Q: What does HSE give for Li₃NbS₄ (space group I4̄2m)?
A: The calculated direct gap E_g^dir is 3.59 eV.

Task: estimate the r²SCAN result for BaMg2N2 (space group P-3m1).
Answer: bulk modulus B_0 92 GPa

Q: What does HSE give for CaCdCl2F2 (space group P4mm)?
A: The calculated bandgap is 4.39 eV.

Q: What does r²SCAN give for HgTiO₃ (space group R3c)?
A: The volume per atom is 11.5 Å3/atom.

Q: What does r²SCAN give for Ba2SrCl6 (space group P-6)?
A: The r2SCAN high-frequency relative permittivity is 3.11.

Task: estimate the r2SCAN+rVV10 result for Ba₂IrTaSe₆ (space group R3̄).
Answer: magnetic moment 0.00 μB/atom

Q: What does r2SCAN+rVV10 give for K₃InBr₄ (space group Fmm2)?
A: The magnetic moment is 0.00 μB/atom.

Q: What does r2SCAN+U give for KAcFe2O6 (space group Fm-3m)?
A: The D_calc is 6.72 g/cc and the DOS(E_F) is 0.151 per eV per atom.